Relaxed structures from a DFT study of H on N's site at the threading screw (c-type) dislocation in AlN (P63mc)

They can include metastable forms and reference structures, such as a clean host or a free molecule. Learned potentials proposed many of the starting structures, and made any amorphous part.

The defect in the dipole's cell (Al336HN335), relaxed in r2SCAN:
672
Lattice="17.0646 -18.8737 2.4891 20.2065 18.8737 -2.4891 0 0 9.9566" pbc="T T T"
N 26.637 11.685 -1.416
N 15.829 14.326 -1.368
N 17.372 11.668 -1.346
N 20.449 11.694 -1.214
N 23.544 11.696 -1.238
N 18.89 14.411 -1.127
N 21.991 14.408 -1.066
Al 14.232 9.868 -1.025
Al 26.669 9.882 -0.866
Al 15.807 7.21 -0.821
Al 17.352 9.878 -0.771
Al 15.793 12.536 -0.847
N 20.431 17.116 -0.83
Al 25.124 7.185 -0.726
Al 20.451 9.889 -0.655
Al 23.559 9.889 -0.686
Al 25.111 12.582 -0.678
Al 18.907 7.185 -0.64
Al 22.015 7.188 -0.606
Al 18.889 12.589 -0.64
Al 21.998 12.589 -0.583
Al 17.319 15.287 -0.559
Al 17.36 4.497 -0.546
Al 23.591 4.488 -0.483
Al 20.469 4.492 -0.446
Al 20.435 15.285 -0.417
Al 18.925 1.804 -0.213
Al 22.048 1.799 -0.192
N 31.116 1.922 -0.128
N 4.906 4.507 -0.117
Al 1.78 0.891 0.064
Al 4.882 0.885 0.077
Al 35.925 0.899 0.093
N 7.975 4.607 0.093
Al 14.137 -0.924 0.208
Al 23.592 -0.879 0.162
Al 7.928 0.927 0.244
Al 32.691 1.009 0.19
N 9.33 2.066 0.166
N 32.806 4.528 0.176
Al 26.736 -0.908 0.328
N 9.595 7.195 0.403
Al 15.779 -3.578 0.503
Al 6.444 3.593 0.474
N 11.152 9.874 0.548
N 11.067 -4.494 0.602
Al 25.102 -3.588 0.568
N 11.158 4.49 0.589
N 29.789 -4.551 0.676
Al 11.062 1.493 0.67
N 29.673 4.514 0.696
Al 12.671 -3.526 0.828
Al 7.974 6.34 0.807
N 12.709 7.188 0.761
Al 26.618 -6.334 0.909
Al 29.746 -1.22 0.932
Al 31.285 3.552 0.868
Al 9.443 3.761 0.879
N 28.18 7.206 0.896
N 14.259 9.878 0.876
Al 28.15 -3.696 0.97
N 12.876 1.95 1.044
N 26.628 9.885 1.034
N 15.809 12.579 1.049
N 7.97 -4.482 1.054
N 31.47 -1.957 1.073
N 14.287 4.542 1.102
N 15.821 7.197 1.079
N 17.363 9.889 1.128
Al 11.129 -6.279 1.181
N 9.551 -1.738 1.217
N 26.601 4.515 1.169
Al 11.116 6.29 1.168
N 25.075 7.2 1.17
N 20.448 9.896 1.247
N 23.536 9.902 1.215
N 25.083 12.601 1.224
Al 9.57 -8.987 1.323
Al 29.737 -6.333 1.272
N 4.889 -4.472 1.339
Al 29.773 6.292 1.285
N 18.906 7.177 1.26
N 21.997 7.184 1.296
Al 12.672 8.98 1.318
N 18.898 12.608 1.261
N 21.989 12.607 1.317
N 17.341 15.317 1.338
N 17.356 4.465 1.354
N 23.548 4.475 1.419
Al 9.559 -3.619 1.51
N 6.416 -1.772 1.52
N 28.055 1.831 1.548
N 20.453 4.468 1.456
Al 28.218 8.992 1.476
Al 14.227 11.666 1.462
N 20.438 15.309 1.482
Al 8.011 -6.298 1.552
Al 31.304 -3.703 1.592
N 34.388 -1.731 1.558
N 15.782 1.743 1.589
N 25.059 1.767 1.632
Al 12.707 3.67 1.561
Al 14.24 6.332 1.578
Al 15.791 8.992 1.619
N 3.333 -1.765 1.651
N 18.897 1.763 1.688
N 22.001 1.764 1.712
Al 28.17 3.677 1.679
Al 26.653 6.319 1.665
Al 25.1 8.993 1.729
Al 17.341 11.678 1.735
Al 26.646 11.658 1.667
Al 15.777 14.363 1.709
Al 17.341 6.288 1.819
Al 18.896 8.983 1.8
Al 21.999 8.991 1.841
Al 23.546 11.689 1.84
Al 6.457 -3.607 1.909
Al 15.782 3.6 1.923
Al 20.451 6.289 1.926
Al 23.557 6.296 1.885
Al 20.44 11.689 1.862
Al 18.873 14.39 1.949
N 17.324 -0.933 2.006
N 20.457 -0.927 2.007
N 1.781 0.931 1.965
N 4.887 0.932 1.982
N 35.927 0.945 1.989
Al 25.115 3.611 2.01
Al 21.987 14.385 2.011
Al 3.343 -3.596 2.061
N 14.112 -0.977 2.128
N 23.588 -0.93 2.066
N 7.934 0.941 2.108
N 32.712 1.036 2.098
Al 18.896 3.596 2.091
Al 22.006 3.598 2.118
N 26.727 -0.965 2.21
Al 7.873 -0.886 2.217
Al 32.818 -0.865 2.183
Al 10.669 -0.726 2.197
Al 14.148 0.942 2.194
Al 20.425 17.076 2.248
N 18.858 -14.371 2.314
N 18.887 -3.609 2.275
N 22.005 -3.61 2.301
Al 4.878 -0.909 2.323
Al 35.94 -0.895 2.335
Al 29.281 0.638 2.255
Al 17.331 0.907 2.349
Al 26.53 0.904 2.338
N 15.733 -14.362 2.395
N 15.763 -3.616 2.398
Al 1.781 -0.903 2.351
Al 20.448 0.909 2.394
Al 23.541 0.916 2.41
N 10.965 0.991 2.426
N 6.464 3.62 2.38
N 17.31 -11.681 2.503
N 20.423 -11.676 2.479
N 18.875 -8.985 2.52
N 17.324 -6.295 2.498
N 20.437 -6.291 2.451
N 25.117 -3.617 2.467
N 23.52 -11.65 2.604
N 15.765 -8.994 2.629
N 21.983 -8.976 2.559
N 23.553 -6.298 2.556
N 14.193 -11.666 2.678
N 25.101 -8.999 2.743
N 14.211 -6.332 2.694
N 12.642 -3.677 2.733
Al 15.757 -1.767 2.739
Al 18.892 -1.78 2.682
Al 22.013 -1.781 2.71
Al 3.338 1.785 2.657
Al 34.376 1.801 2.729
N 9.548 3.69 2.738
N 8.019 6.32 2.707
Al 17.301 -15.286 2.849
Al 20.408 -15.293 2.84
N 26.655 -6.329 2.806
Al 25.136 -1.78 2.835
N 29.775 -1.107 2.841
Al 6.423 1.784 2.766
N 31.273 3.714 2.769
N 12.639 -8.982 2.884
Al 20.441 -4.475 2.93
N 28.196 -3.67 2.87
Al 14.189 -15.273 3
Al 18.868 -12.594 3.021
N 11.066 -11.665 2.991
Al 17.338 -4.476 2.977
Al 23.542 -4.48 3.028
Al 9.487 1.844 3.042
Al 4.898 4.484 2.959
Al 15.765 -12.587 3.117
Al 21.964 -12.588 3.075
Al 17.331 -9.894 3.14
Al 20.425 -9.886 3.108
Al 18.885 -7.181 3.077
Al 21.98 -7.176 3.11
N 11.082 -6.293 3.082
N 11.157 6.267 3.069
Al 23.512 -9.875 3.227
N 9.529 -8.978 3.221
Al 15.792 -7.2 3.195
N 29.774 -6.313 3.171
Al 14.248 -4.533 3.181
Al 7.971 4.515 3.224
Al 32.88 4.553 3.224
N 29.734 6.33 3.185
N 12.706 8.96 3.218
Al 14.226 -9.883 3.319
Al 25.072 -7.203 3.291
Al 26.609 -4.528 3.301
Al 12.732 -1.954 3.318
Al 28.219 -1.865 3.303
Al 31.339 1.984 3.325
Al 12.66 -12.573 3.36
N 9.418 -3.721 3.38
N 28.187 9.004 3.376
N 14.26 11.656 3.36
Al 26.629 -9.891 3.479
Al 12.678 -7.194 3.478
N 7.95 -6.323 3.452
N 31.327 -3.603 3.471
N 12.676 3.518 3.459
N 28.08 3.784 3.538
N 14.253 6.264 3.472
Al 9.562 7.18 3.474
N 15.81 8.967 3.517
Al 11.118 -9.886 3.622
Al 28.182 -7.209 3.595
N 26.603 6.349 3.568
N 25.075 9.005 3.631
Al 11.118 9.869 3.628
N 17.362 11.672 3.633
N 26.627 11.68 3.569
N 15.819 14.358 3.604
Al 11.1 -4.505 3.667
Al 11.073 4.485 3.686
N 17.355 6.262 3.718
N 18.906 8.972 3.7
N 21.994 8.987 3.743
N 23.538 11.706 3.742
Al 9.563 -7.2 3.839
Al 29.73 -4.533 3.755
N 6.418 -3.574 3.819
N 10.963 -1.378 3.797
N 29.62 1.367 3.836
N 15.797 3.558 3.814
Al 29.755 4.549 3.77
N 20.451 6.271 3.827
N 23.538 6.281 3.788
N 20.446 11.695 3.765
N 25.088 3.581 3.922
Al 12.663 7.176 3.851
N 18.889 14.406 3.853
N 21.991 14.412 3.914
N 3.327 -3.568 3.962
N 18.899 3.569 3.989
N 21.996 3.571 4.018
Al 28.216 7.216 3.967
Al 14.225 9.866 3.954
Al 31.18 -1.796 4.123
N 7.895 -0.869 4.065
N 32.817 -0.831 4.07
N 14.142 0.865 4.109
Al 26.658 9.886 4.117
Al 15.783 12.555 4.114
N 20.434 17.114 4.149
Al 7.959 -4.589 4.169
Al 9.282 -2.051 4.204
N 4.868 -0.875 4.223
N 35.941 -0.867 4.23
N 17.327 0.876 4.243
N 26.558 0.86 4.194
Al 14.206 4.48 4.155
Al 15.781 7.181 4.156
Al 17.34 9.875 4.204
N 1.778 -0.874 4.251
N 20.447 0.88 4.294
N 23.541 0.882 4.312
Al 12.481 1.765 4.27
Al 27.969 2.067 4.274
Al 26.617 4.614 4.297
Al 18.891 7.184 4.336
Al 25.091 7.229 4.258
Al 20.443 9.89 4.324
Al 23.547 9.904 4.295
Al 18.885 12.587 4.337
Al 25.107 12.589 4.301
Al 4.888 -4.498 4.417
Al 17.326 4.488 4.429
Al 21.998 7.196 4.374
Al 21.994 12.593 4.396
Al 17.319 15.282 4.418
Al 20.446 4.495 4.532
Al 23.552 4.504 4.495
N 15.821 -1.821 4.635
N 18.914 -1.808 4.582
N 22.031 -1.809 4.61
Al 34.344 -1.788 4.619
N 3.371 1.812 4.558
Al 15.724 1.799 4.609
N 34.462 1.854 4.616
Al 20.435 15.286 4.561
N 17.301 -15.25 4.748
N 20.416 -15.259 4.741
Al 3.33 -1.803 4.736
Al 6.419 -1.807 4.655
N 25.175 -1.809 4.74
N 6.508 1.807 4.668
N 20.456 -4.494 4.831
Al 18.88 1.805 4.759
Al 21.995 1.811 4.799
Al 25.09 1.821 4.769
N 14.183 -15.226 4.894
N 18.873 -12.572 4.922
N 17.344 -4.502 4.877
N 23.575 -4.498 4.931
N 9.69 1.851 4.899
N 4.933 4.498 4.862
N 15.757 -12.56 5.017
N 21.981 -12.571 4.976
N 17.33 -9.888 5.04
N 20.436 -9.88 5.009
N 18.891 -7.189 4.977
N 22 -7.186 5.011
Al 1.809 0.891 5.043
Al 17.294 -17.081 5.147
N 23.541 -9.879 5.126
N 15.793 -7.218 5.094
N 14.273 -4.606 5.078
Al 17.364 -0.883 5.078
Al 20.464 -0.883 5.083
Al 23.576 -0.879 5.131
Al 4.923 0.882 5.067
Al 35.989 0.899 5.06
N 31.594 2.13 5.14
N 8.054 4.508 5.114
N 32.915 4.646 5.116
N 14.21 -9.864 5.217
N 25.107 -7.21 5.189
N 26.671 -4.532 5.193
N 12.918 -2.066 5.151
N 28.34 -1.81 5.227
Al 14.317 -0.928 5.233
Al 8.118 0.92 5.173
Al 32.969 0.966 5.222
N 12.647 -12.517 5.251
Al 26.69 -0.844 5.311
Al 18.864 -14.391 5.392
N 26.663 -9.9 5.378
N 12.65 -7.192 5.38
Al 18.901 -3.575 5.354
Al 22.003 -3.576 5.381
N 9.609 7.183 5.372
Al 15.761 -14.382 5.476
N 11.089 -9.869 5.522
N 28.222 -7.22 5.494
Al 20.44 -6.274 5.53
Al 15.802 -3.593 5.465
Al 6.471 3.576 5.468
N 11.154 9.866 5.526
Al 17.328 -11.69 5.581
Al 20.422 -11.687 5.557
Al 18.884 -8.982 5.597
Al 21.976 -8.977 5.639
Al 17.346 -6.282 5.572
Al 23.539 -6.281 5.634
N 11.088 -4.489 5.568
N 29.787 -4.543 5.645
Al 25.103 -3.577 5.551
Al 11.184 -1.499 5.65
N 11.18 4.489 5.58
Al 23.509 -11.676 5.692
Al 15.796 -8.996 5.709
N 9.534 -7.187 5.74
Al 29.915 1.469 5.662
N 29.747 4.537 5.656
N 12.706 7.176 5.748
Al 14.23 -11.663 5.752
Al 25.077 -8.998 5.821
Al 14.271 -6.341 5.787
Al 9.576 3.519 5.801
Al 8.014 6.285 5.778
Al 26.629 -6.313 5.881
Al 12.803 -3.764 5.863
Al 28.18 -3.632 5.908
Al 31.452 3.79 5.899
N 28.189 7.217 5.869
N 14.258 9.869 5.853
Al 12.678 -8.983 5.962
N 9.369 -1.952 6.017
N 14.276 4.477 6.038
N 26.64 9.906 6.016
N 15.816 12.555 6.015
Al 11.124 -11.661 6.077
Al 11.128 -6.292 6.146
N 7.958 -4.542 6.074
N 31.31 -1.843 6.065
N 28.117 1.939 6.109
N 15.815 7.179 6.052
N 17.362 9.877 6.103
N 12.694 1.733 6.204
N 26.635 4.544 6.198
Al 11.114 6.271 6.159
N 18.908 7.175 6.238
N 25.087 7.209 6.159
N 20.45 9.895 6.226
N 23.541 9.907 6.195
N 18.899 12.604 6.24
N 25.094 12.612 6.201
Al 9.571 -8.981 6.299
Al 29.733 -6.319 6.255
N 4.887 -4.463 6.317
N 17.358 4.469 6.332
Al 29.782 6.31 6.262
N 22.002 7.184 6.275
Al 12.673 8.97 6.297
N 21.994 12.609 6.296
N 17.339 15.314 6.329
N 20.463 4.468 6.434
N 23.563 4.47 6.396
Al 14.227 11.655 6.436
Al 9.537 -3.673 6.536
Al 31.29 -3.642 6.487
N 34.38 -1.76 6.521
Al 29.727 -1.038 6.457
N 15.833 1.771 6.513
Al 12.687 3.612 6.494
Al 14.235 6.289 6.532
Al 28.226 9.002 6.455
N 20.444 15.311 6.461
Al 8.004 -6.333 6.554
N 3.346 -1.76 6.638
N 6.464 -1.743 6.552
Al 28.226 3.658 6.647
Al 15.788 8.978 6.592
Al 26.669 11.691 6.645
N 18.918 1.767 6.661
N 22.033 1.766 6.7
N 25.175 1.751 6.668
Al 26.67 6.339 6.672
Al 25.109 9.006 6.713
Al 17.347 11.661 6.712
Al 15.806 14.299 6.693
Al 17.344 6.289 6.798
Al 18.899 8.979 6.778
Al 22.004 8.991 6.82
Al 20.445 11.689 6.841
Al 23.556 11.696 6.818
Al 6.462 -3.6 6.889
N 1.809 0.932 6.944
Al 15.79 3.604 6.9
Al 20.456 6.289 6.905
Al 23.566 6.295 6.864
Al 18.883 14.385 6.929
N 17.327 -17.051 7.044
Al 3.346 -3.592 7.044
N 17.363 -0.931 6.984
N 20.47 -0.924 6.985
N 23.583 -0.929 7.029
N 4.932 0.934 6.962
N 35.98 0.945 6.962
Al 25.141 3.611 6.999
Al 21.997 14.388 6.99
N 14.312 -0.943 7.099
Al 32.814 -0.886 7.128
N 32.96 0.941 7.071
N 8.142 0.977 7.094
Al 18.905 3.598 7.066
Al 22.022 3.599 7.103
Al 8.097 -0.943 7.161
N 26.711 -0.923 7.209
N 30.103 0.553 7.223
Al 11.585 0.713 7.184
Al 14.378 0.883 7.209
Al 20.443 17.081 7.223
N 18.877 -14.37 7.293
N 18.898 -3.609 7.255
N 22.009 -3.608 7.281
Al 1.789 -0.902 7.33
Al 4.913 -0.906 7.306
Al 35.936 -0.894 7.295
Al 17.372 0.91 7.325
Al 26.851 1.008 7.335
N 15.767 -14.35 7.375
N 20.443 -6.294 7.43
N 15.784 -3.618 7.371
N 11.278 -1.002 7.412
Al 20.474 0.911 7.373
Al 23.607 0.915 7.384
N 6.486 3.617 7.364
N 17.325 -11.675 7.481
N 20.436 -11.681 7.459
N 18.883 -8.985 7.499
N 21.992 -8.986 7.539
N 17.334 -6.296 7.474
N 23.554 -6.3 7.535
N 25.118 -3.608 7.451
N 23.544 -11.682 7.588
N 15.777 -8.982 7.609
Al 3.364 1.785 7.632
N 14.223 -11.627 7.653
N 25.102 -9.013 7.719
N 14.227 -6.318 7.687
N 12.698 -3.693 7.723
Al 18.913 -1.779 7.666
Al 22.019 -1.777 7.69
Al 6.495 1.767 7.702
Al 34.436 1.789 7.749
N 31.311 3.631 7.737
N 9.606 3.674 7.707
N 8.033 6.33 7.669
Al 17.324 -15.285 7.829
Al 20.428 -15.294 7.819
N 26.645 -6.357 7.776
N 28.172 -3.752 7.786
Al 15.826 -1.784 7.76
Al 25.113 -1.755 7.808
N 12.646 -8.968 7.862
Al 20.447 -4.477 7.91
Al 4.91 4.478 7.94
Al 14.227 -15.26 7.969
Al 18.878 -12.593 8.001
N 11.088 -11.644 7.98
N 11.086 -6.268 8.047
Al 17.349 -4.481 7.953
Al 23.542 -4.48 8.006
Al 12.76 -1.849 8.032
H 29.551 -1.655 7.953
Al 31.325 1.724 7.96
Al 15.779 -12.576 8.093
Al 21.976 -12.599 8.057
Al 17.337 -9.89 8.12
Al 20.431 -9.89 8.087
Al 18.89 -7.183 8.056
Al 21.983 -7.183 8.088
N 11.162 6.289 8.06
Al 23.521 -9.897 8.205
N 9.535 -8.958 8.2
Al 15.803 -7.193 8.183
N 29.774 -6.317 8.155
Al 14.275 -4.517 8.209
Al 28 -1.988 8.218
Al 7.999 4.529 8.153
Al 32.877 4.488 8.239
N 29.735 6.257 8.162
N 12.711 8.971 8.197
Al 14.239 -9.861 8.301
Al 25.067 -7.22 8.268
Al 26.593 -4.57 8.271
Al 9.518 1.95 8.29
N 14.268 11.653 8.335
Al 12.707 -12.513 8.353
N 7.99 -6.265 8.449
N 31.347 -3.642 8.402
N 9.568 -3.521 8.435
N 12.83 3.717 8.363
N 14.295 6.32 8.433
N 28.194 8.979 8.354
Al 26.631 -9.905 8.455
Al 12.682 -7.181 8.452
Al 9.564 7.184 8.457
N 15.824 8.983 8.493
Al 11.123 -9.869 8.605
Al 28.18 -7.218 8.572
N 28.227 3.437 8.558
Al 11.146 4.499 8.646
N 26.655 6.262 8.564
N 25.094 8.98 8.61
Al 11.119 9.867 8.605
Al 11.17 -4.489 8.665
Al 29.717 -4.534 8.729
N 17.371 6.271 8.7
N 18.915 8.971 8.679
N 22.002 8.981 8.721
Al 9.58 -7.18 8.83
N 6.447 -3.558 8.781
N 11.288 1.374 8.777
N 15.831 3.572 8.81
Al 29.804 4.445 8.751
N 20.464 6.268 8.805
N 23.556 6.265 8.763
Al 12.681 7.191 8.817
N 3.343 -3.566 8.943
N 25.123 3.55 8.889
N 32.903 -0.838 9.018
N 18.924 3.568 8.966
N 22.024 3.567 9.001
Al 28.236 7.182 8.956
Al 8.036 -4.483 9.128
N 8.102 -0.864 9.076
N 14.358 0.867 9.055
Al 9.756 -1.769 9.239
N 1.797 -0.873 9.229
N 4.919 -0.873 9.199
N 35.968 -0.858 9.197
N 17.388 0.876 9.224
Al 12.968 2.047 9.189
Al 26.724 4.459 9.241
Al 14.288 4.585 9.154
Al 31.62 -2.044 9.258
N 26.829 0.846 9.256
N 20.485 0.877 9.271
N 23.615 0.867 9.276
Al 4.916 -4.486 9.393
N 3.337 1.814 9.532
Al 6.518 -1.799 9.573
N 18.899 -1.805 9.567
N 22.036 -1.805 9.593
Al 34.413 -1.773 9.612
N 6.429 1.824 9.598
Al 15.832 1.805 9.649
N 17.316 -15.252 9.73
N 20.43 -15.258 9.719
Al 3.361 -1.799 9.706
N 15.751 -1.806 9.662
N 25.178 -1.813 9.713
Al 28.519 1.64 9.665
Al 25.212 1.789 9.69
N 34.34 1.826 9.656
N 20.449 -4.492 9.81
N 14.203 -15.245 9.872
N 18.874 -12.57 9.901
N 17.322 -4.494 9.856
N 23.57 -4.501 9.907
N 12.567 -1.853 9.889
N 15.759 -12.56 9.993
N 21.986 -12.575 9.957
N 17.322 -9.879 10.02
N 20.433 -9.88 9.988
N 18.882 -7.185 9.957
N 21.995 -7.186 9.989
Al 17.318 -17.084 10.129
N 23.538 -9.882 10.102
N 15.768 -7.192 10.081
N 14.197 -4.511 10.1
N 28.235 -2.023 10.058
Al 17.335 -0.881 10.067
Al 20.463 -0.883 10.063
N 14.203 -9.87 10.2
N 25.097 -7.222 10.167
N 26.654 -4.576 10.173
N 12.65 -12.56 10.251
Al 18.89 -3.575 10.332
Al 15.766 -14.382 10.449
Al 18.872 -14.39 10.37
N 26.662 -9.9 10.357
N 12.635 -7.189 10.35
Al 22 -3.576 10.359
Al 20.424 -11.687 10.535
N 11.085 -9.886 10.502
N 28.219 -7.226 10.472
Al 20.435 -6.273 10.508
Al 17.326 -11.687 10.559
Al 18.88 -8.98 10.576
Al 21.975 -8.977 10.615
Al 17.334 -6.275 10.555
Al 23.535 -6.283 10.612
Al 14.227 -11.676 10.738
Al 23.515 -11.678 10.662
Al 15.783 -8.984 10.689
N 9.537 -7.187 10.727
Al 25.073 -9.003 10.799
Al 14.229 -6.291 10.759
Al 12.671 -8.983 10.94
Al 11.116 -11.691 11.051
N 17.282 -17.056 12.032
